Calculated properties

formula	space group	system	theory	remark	energy of formation [eV]
orthorhombic BBaPd4	#62	neutral native Pd interstitial, 24-atom cell, chemical potentials of the pure elements	PET-OMat-S (machine-learned potential)	-	2.51
Mg6ZnAl	P-6m2	neutral Al vacancy, 48-atom cell, from the pure elements	MACE-MPA-0 (machine-learned potential)	-	0.78
rhombohedral Bi2Sr3	#167	neutral interstitial H, Bi-rich limit, 30-atom supercell	PBEsol	-	0.72
BaAgBiS3	P21/m	neutral Ag vacancy, 24-atom cell, from the pure elements	SevenNet-l3i5 (machine-learned potential)	-	0.16
hexagonal CoIrMn6	#187	neutral vacant Mn site (site 2 of 2), 24-atom cell, chemical potentials of the pure elements	PBEsol	-	2.90
TiPdIn	P63/mmc	neutral N interstitial, 36-atom cell, from the pure elements	MACE-MPA-0 (machine-learned potential)	-	-0.04
TiTaC2	P4/mmm	neutral Ti vacancy, 32-atom cell, from the pure elements	PET-OMAD-S (machine-learned potential)	-	6.50
tetragonal As2Ga3Sb	#115	neutral Sb-on-As antisite (site 3 of 3), 24-atom cell, chemical potentials of the pure elements	HSE06	doubtful: it includes the strain energy of another functional's geometry	0.59
hexagonal Te2V	#187	neutral vacant vanadium site (site 3 of 3), Te-rich limit, 36-atom supercell	rVV10	-	1.18
cubic perovskite CuF3K	-	neutral vacant F site, 40-atom cell, chemical potentials of the pure elements	LDA	doubtful: it includes the strain energy of another functional's geometry	3.36
monoclinic La3PSe2	#12	neutral Se-on-P antisite, 36-atom cell, chemical potentials of the pure elements	HSE06	doubtful: it includes the strain energy of another functional's geometry	-0.50
monoclinic AlAs5In6P2	#8	neutral vacant In site (site 3 of 6), 42-atom cell, chemical potentials of the pure elements	MACE-MPA-0 (machine-learned potential)	-	2.43
Ba3Nb2TiO9	P-3m1	neutral Ba vacancy (site 1 of 2), 30-atom cell, from the pure elements	PBEsol	-	3.73
triclinic Al2InPd8	#2	neutral vacant Pd site (next to 1 Al, 2 In and 9 Pd), 33-atom cell, chemical potentials of the pure elements	HSE06	doubtful: it includes the strain energy of another functional's geometry	1.63
Pb4Se3Te	I4/mmm	neutral Se vacancy (site 2 of 2), 32-atom cell, from the pure elements	PBEsol	-	2.26
BaRuSbO6	P312	neutral Ru interstitial, 27-atom cell, from the pure elements	MACE-MPA-0 (machine-learned potential)	-	2.52
rhombohedral Cl2HLa	#160	neutral interstitial Cu, 28-atom cell, chemical potentials of the pure elements	r²SCAN+D3(BJ)	doubtful: it includes the strain energy of another functional's geometry	3.04
monoclinic BaMg2Sb2	#15	neutral native Sb interstitial, 40-atom cell, chemical potentials of the pure elements	r2SCAN	-	1.64
tetragonal Ba2O6ScTa	#123	neutral native O interstitial, 40-atom cell, chemical potentials of the pure elements	HSE06	doubtful: it includes the strain energy of another functional's geometry	0.99
hexagonal P3Ti5	#193	neutral native P interstitial, P-rich limit, 32-atom supercell	PET-OMat-S (machine-learned potential)	-	-1.12
monoclinic CuGa5Te8	#5	neutral vacant Te site (site 3 of 4), 42-atom cell, chemical potentials of the pure elements	optB88-vdW	doubtful: it includes the strain energy of another functional's geometry	1.71
rhombohedral Cd3MgSTe3	#160	neutral vacant Cd site (next to 1 S and 3 Te), 32-atom cell, chemical potentials of the pure elements	r2SCAN	-	3.13
rhombohedral Mo3V4	#166	neutral vacant vanadium site (site 2 of 2), V-rich limit, 28-atom supercell	r²SCAN+D3(BJ)	-	3.81
rhombohedral CoHf2V3	#166	neutral interstitial B, 24-atom cell, chemical potentials of the pure elements	PET-OMat-S (machine-learned potential)	-	0.38
orthorhombic Mo13W3	#38	neutral vacant Mo site (site 3 of 7), Mo-rich limit, 32-atom supercell	r²SCAN+SOC	doubtful: it includes the strain energy of another functional's geometry	3.23
Ga4PAs2Sb	P-4m2	neutral Sb vacancy, 32-atom cell, from the pure elements	MS-B86bl	-	2.58
triclinic AlGaS3	#1	neutral native Al interstitial, 30-atom cell, chemical potentials of the pure elements	PET-OMat-S (machine-learned potential)	-	0.72
tetragonal AsRh5Ti	#123	neutral vacant As site, 28-atom cell, chemical potentials of the pure elements	vdW-DF3-opt2	doubtful: it includes the strain energy of another functional's geometry	3.56
orthorhombic PtY2Zn3	#25	neutral vacant Zn site (next to 2 Pt and 1 Zn), 24-atom cell, chemical potentials of the pure elements	PBEsol	-	1.26
trigonal SSe7Sn2Ti2	#156	neutral S-on-Se antisite (site 7 of 7), 36-atom cell, chemical potentials of the pure elements	rVV10	-	-0.37
monoclinic Mo4S7Te	#8	neutral vacant S site (site 4 of 7), 24-atom cell, chemical potentials of the pure elements	SevenNet-0+D3(BJ) (machine-learned potential)	-	3.20
tetragonal As2O8ScY	#119	neutral interstitial H, 36-atom cell, chemical potentials of the pure elements	PET-OMat-S (machine-learned potential)	-	0.34